Computed values

We ran PBEsol on a thin film exposing the (100) face of hafnium titanate (about 8 Å thick, with Se for the outermost O) and found that its ionization energy is 7.03 eV. We ran PBE0@PBE on a 2D sheet of Bi2Sb2Se3S3 (space group Cm) (2 layers) (remark: doubtful) and found that its ionization energy is 6.11 eV. When substitutional aluminum on the mercury site in a sheet of mercury(II) sulfate (1 in 4) is calculated with MS2 (remark: doubtful), the ionization energy is 6.53 eV. We ran r2SCAN+D3(BJ) on a 2D sheet of 4H-stannic sulfide (1 layer) and found that its ionization energy is 7.08 eV. Experimentally, SnS2 (P-3m1) has an ionisation energy of 6.54 eV. When the (11-20) surface of Hg3S2Te (space group P3m1) (8.5 Å film) is calculated with LDA, the ionization energy is 5.39 eV. We ran r2SCAN on the (100) surface of ZrO2 (space group Pca21) (5.3 Å film) (remark: doubtful: the cells may differ in a second way, such as a distortion that only some of them made, so their differences needn't come from the stated change) and found that its ionization energy is 7.61 eV. When a 2D sheet of GeSSe (space group P3m1) (2 layers) is calculated with HSE06, the ionization energy is 6.32 eV. When the (0001) magnesium metagermanate ilmenite surface (9.3 Å film) is calculated with PBEsol, the ionization energy is 5.85 eV.